Computed values

r2SCAN+rVV10 gives polar orthorhombic Hf$_{0.5}$Zr$_{0.5}$O$_2$ with Ce substituting for 12.5% of the cations ((111) film at -2% biaxial strain, one quasi-random Hf14Zr14Ce4O64 cell, uniform polarization reversal with the polar and spacer layers swapping roles) (remark: not checked against measurements) a switching barrier of 24.9 meV per formula unit, an energy of the reversed state relative to the start, with the dopants left in place of 5.6 meV per formula unit, a spontaneous polarization (half the charge switched along c) of 49.5 μC/cm² and a spontaneous polarization (normal to the film) of 29.5 μC/cm².